DFT results

formula & space group & case & method & remark & ionization energy [eV] \\
\hline
Al3 As3 Ga3 P1 Sb2 & No. 8 & (010)-oriented surface, 6.1 Å film & r2SCAN meta-GGA & - & 5.42 \\
F6 In2 Zr1 & No. 12 & (010)-oriented surface, 7.7 Å film & HSE12s & - & 7.26 \\
Cs1 In1 P2 Zn1 & No. 12 & (100)-oriented surface, 13.3 Å film & GGA-PBEsol & - & 3.64 \\
Mo1 O6 Ti1 V1 & No. 102 & (100)-oriented surface, 9.4 Å film & DFT-LDA & - & 5.88 \\
CsLiCdTe2 & I-4m2 & (100) surface, 4.6 Å film & HSE06 hybrid DFT & - & 5.09 \\
Al3 Ga2 P5 & No. 160 & (11-20)-oriented surface, 7.7 Å film & HSEsol & - & 6.09 \\
Bi2 Ge1 Se5 Sn1 & No. 8 & (010)-oriented surface, 11.6 Å film & HISS+SOC & - & 5.22 \\
anticotunnite lithium sulfide & - & (010)-oriented surface, 5.6 Å film & GGA-PBEsol & - & 5.22 \\
Br4 Cl2 Rb2 Te1 & No. 87 & (101)-oriented surface, 12.2 Å film & HSE06 hybrid DFT & - & 6.57 \\
Al1 As1 In2 N2 & No. 44 & (100)-oriented surface, 3.7 Å film & r2SCAN+SOC & - & 5.55 \\
As3 In4 P1 & No. 31 & (100)-oriented surface, 4.3 Å film & HSE06 hybrid DFT & - & 5.58 \\
As1 Ca1 Li1 & No. 129 & (100)-oriented surface, 10.5 Å film & HISS & doubtful: the cell, or its vacuum, may be too small for this result & 3.31 \\
scheelite scandium vanadate & - & (001)-oriented surface, 7.9 Å film & HISS & - & 9.60 \\
MgCdTe2 & Cm & (010) surface, 11.4 Å film & HSE03 & - & 5.94 \\
Cr1 K1 O6 Os1 & No. 149 & (11-20)-oriented surface, 10.2 Å film & HSEsol & not the ground state; doubtful: this k-mesh is coarse for a metal & 6.45 \\
Cd5 S1 Te4 & No. 8 & (010)-oriented surface, 9.0 Å film & r2SCAN+D4 & - & 5.65 \\